Calculated properties

Crystal	Symmetry	Functional	Remark	Formation energy referenced to the F-43m phases of ZnSe and CdSe [meV per atom]
cubic ordered Zn0.75Cd0.25Se	P-43m, #215	SCAN0	doubtful: it includes the strain energy of another functional's geometry	13.01